Calculated properties

Formula, Space group, Case, Functional, Remark, Result
amorphous gallium zinc oxide with an atomic Ga:Zn ratio of 5:1, -, "Ga atom (bonded to 4 O; 2.71 Å from the defect) at an O vacancy (charge +2; the missing O was bonded to 3 Ga; nearest metals Ga at 1.7 Å, Ga at 2.4 Å, Ga at 2.7 Å, Ga at 2.9 Å and Ga at 3.2 Å)", HSE06 on r²SCAN geometries, such values missed their lab check; a learned potential made the glass, C_Q(⁷¹Ga) 19.3 MHz
Mo, Im-3m, "ordered alloy with W on 1 of 16 Mo sites, neutral Mo15W cell of symmetry Pm-3m, in tension along [100], other stresses relaxed", DFT-r2SCAN, -, stored elastic energy at 15% elongation 303.4 meV per atom
clean Ru(0001) surface, -, "band of the wag of CH2 bonded to N and Ru (mixed with the rock of CH3 bonded to N; one mode per cell) at the reacting site after the step NMe2* → MeN=CH2* + H* (earlier: NMe2 is adsorbed alone), 1.0 nm² cell", r²SCAN+rVV10, not checked against measurements; the product may have lower forms, "infrared intensity I_⊥ (per cell, field perpendicular to the surface plane) 0.1 km/mol"
reduced-density amorphous InGaZnO₄ (ρ = 5.24 g cm⁻³), -, "Zn atom (bonded to 4 O; 3.14 Å from the defect) at an O vacancy with one H 2.5 Å away (charge -1; as H on metal; the missing O was bonded to 2 In and 2 Zn; the metals nearest to the vacant site are In at 1.7 Å, Zn at 1.8 Å, In at 2.1 Å, Zn at 2.3 Å and Ga at 3.4 Å)", DFT-r2SCAN, "not checked against measurements; a learned potential made the glass; it may ionize in a larger cell; metals trap two of the electrons, and in HSE06 such forms are almost never as stable as charge +1; without the cell's charged background, about 0.2 eV higher per unit of positive charge; with the core hole its sign may differ", "Zn 1s binding energy shift without final-state effects, relative to the Zn average in the defect-free film -0.27 eV; initial-state Zn 1s core-level binding energy shift relative to the same atom in the defect-free structure -0.20 eV"
polar orthorhombic (Pca21) Hf0.5Zr0.5O2, -, "(101) film at -1% biaxial strain, one quasi-random Hf16Zr16O64 cell, uniform polarization reversal through the tetragonal structure", r²SCAN+rVV10, not checked against measurements, polarization switching barrier 66.9 meV per formula unit; half the switched polarization along c 56.2 μC/cm2; out-of-plane P_s 40.8 μC/cm2
amorphous gallium zinc oxide with an atomic Ga:Zn ratio of 2:1, -, "Ga atom (bonded to 5 O; to 4 O without the defect; 2.98 Å from the defect) at interstitial H (charge -1; as a hydroxyl; nearest metals Ga at 2.4 Å, Ga at 2.4 Å, Ga at 2.6 Å, Ga at 2.9 Å and Ga at 3.0 Å)", HSE06 on r²SCAN geometries, such values missed their lab check; a learned potential made the glass; metals trap two of the electrons; includes a lasting rearrangement of the glass, C_Q(⁷¹Ga) -20.7 MHz
monoclinic ZrO₂, -, "nearest-neighbor Ta_Zr–Cl_O pair, charge -1, spin 1/2, on the O site with 3 Zr at a mean 2.09 Å, about C1 symmetry, nucleus: Cl with 1 Ta at 2.39 Å, 2 Zr at 2.45 to 2.60 Å and 3 O at 2.62 to 2.73 Å, part of the defect, 2.39 Å from the atom with the most spin", DFT-HSE06, this charge is never the stable one, Voronoi spin population of the atom 0.028 electrons; l = 1 component of the spin population in the atom's PAW sphere -0.005 electrons; N_d↑ − N_d↓ in the atom's PAW sphere 0.011 electrons
F-covered α-cristobalite SiO₂(101) (F coverage = 4.9 nm⁻²), -, "surface F atom (bonded to Si, and to Zr of the adsorbate; 0.5 Å below the adsorbate-free surface's top heavy atom) beside intact adsorbed Zr(NMe2)4, coverage 0.61 per nm²", r²SCAN ΔSCF on r²SCAN+rVV10 geometries, "its lab check passed, but had no case like this; at best metastable, as a reacted form is lower", "E_B(F 1s) (adsorbate-free surface E_vac = 0, calibrated to one experimental line) 691.56 eV"
Si, -, "nearest-neighbor Se_Si–Ga_Si pair, net spin 0 μB at charge +1 and 1 μB at charge 0", HISS, this method missed its lab check, (+1/0) donor level above the valence band 1.24 eV; (+1/0) donor level below the conduction band 0.18 eV
"P21/c ZrO₂ with 12.5% of the cations replaced by Sc, charge-balanced by O vacancies at 3.12% site concentration", -, "clamped to the polar phase's (001) plane at 0% biaxial strain, in its own lowest orientation, one quasi-random Zr28Sc4O62 cell", DFT-r2SCAN, not checked against measurements, "average clamped static dielectric constant 19.3; ε_⊥ at constant strain (long axis ∥ film normal, twofold axis in the film plane) 16.9; mean high-frequency relative permittivity 4.76; lowest principal static dielectric constant at constant strain 16.4; intermediate principal component of the static permittivity tensor (clamped) 20.5; maximum principal static dielectric constant, strain-clamped 20.8"
clean Al(110) surface after addition of 4.4 O/nm², -, "recoil ejection of O from the surface, kick along the outward normal to the O atom, which has 2 O-Al bonds to the surface and is outermost, 0.90 nm² cell at 0 K", r²SCAN molecular dynamics, "this method missed its lab check on differences between elements' cohesive energies; from the kinematics of one elastic head-on hit from behind, so not a sputtering threshold", minimum He projectile energy E_min for the threshold recoil 16.3 eV; minimum Ne projectile energy E_min for the threshold recoil 10.6 eV; minimum Ar projectile energy E_min for the threshold recoil 12.8 eV; minimum Kr projectile energy E_min for the threshold recoil 19.4 eV; minimum Xe projectile energy E_min for the threshold recoil 27.0 eV; lowest primary electron energy able to impart the threshold recoil 71.2 keV
(0001)-oriented β-Si₃N₄ capped with F and NH at respective areal densities of 6.0 and 6.0 per nm², -, "etch step (*N)2SiF2 + FNO(g) → (*N)SiF3 + *N(NO) (FNO breaking the Si-N back bond; once the site has reacted with 1 HF; the site also has a dative bond to *NH2), 1.50 nm² cell", RPBE//r²SCAN+rVV10, not checked against measurements; other bonds change too, product energy relative to the separated reactants at the best site found -0.08 eV
surface I-transfer reaction between Al(N(CH₃)₂)2* and CuI* yielding Al(N(CH₃)₂)2I* and Cu* on Al/Cu-terminated η2-CuAl(001) (b < c < a), -, -, harmonic transition-state theory on RPBE//rev-vdW-DF2, -, "lg(k_f/s⁻¹) at 200 °C, site-normalised, unit coverages 3.3; lg(k_f/s⁻¹) at 300 °C, site-normalised, unit coverages 4.9; lg(k_f/s⁻¹) at 400 °C, site-normalised, unit coverages 6.0; log10 of the backward rate constant in site⁻¹ s⁻¹ at 300 °C and unit coverages 8.5"
gas-phase CH₃OH activation by Ir(acac)(cod) leading to the oxidative addition product IrH(CH₃O)(acac)(cod), -, "acac: acetylacetonate, cod: 1,5-cyclooctadiene", r²SCAN-D4//ωB97X-D3(BJ), the same calculation in ωB97M-V missed its lab check on activation energies, enthalpy barrier at 298 K with respect to the free reactants on the singlet potential energy surface 103.8 kJ/mol
otherwise uncovered (110) surface of InP, -, "reaction AsH2C(CH3)3(g) + CH3* → AsHC(CH3)3* + CH4(g) (exchange with a surface group; the molecule's H atom bonds to the surface group's C atom, and the rest of the molecule stays on the surface) at a surface In atom, a neighbouring P bears H, 1.47 nm² cell", RPBE//r²SCAN+rVV10, not checked against measurements, "binding energy before reaction (negative if bound) -0.10 eV; energy change on going from the separated reactants to the separated products -0.74 eV; E_rxn with the gaseous product still adsorbed, relative to the separated reactants -0.55 eV; energy needed to release the adsorbed product into the gas phase -0.19 eV"
hydroxylated monoclinic HfO₂(1̄11) with terminal and bridging OH densities of 2.3 and 2.3 nm⁻² respectively, -, "band of the bend of OH bonded to Al and Hf (mixed with the Al-C stretch of CH3 bonded to Al and Hf; the lower in wavenumber of 2 such; one mode per cell) at the reacting site after the step O-H* + AlMe3 → O-AlMe2* + CH4, 1.3 nm² cell", r²SCAN+rVV10, the product may have lower forms, contrib. of named motion to band 55 %